PBEsol (partly with r²SCAN force constants) + T-matrix and Boltzmann transport gives an iridium atom occupying a carbon lattice site in 4H-SiC (4H polytype, quasi-cubic (k) C site, charge +1, no free-carrier scattering, 1e20 defects/cm³, averaged over directions) (remark: the same calculation in r2SCAN missed its lab check on dopants that give free carriers; the defect's scattering is probably a little low; from a small supercell, whose images affect the defect strongly) a κ_L (300 K, boundary MFP 20 nm) of 24.2 W/(m K), a κ_L (300 K, boundary MFP 100 nm) of 52.3 W/(m K) and a κ_L (300 K, boundary MFP 1000 nm) of 86.5 W/(m K).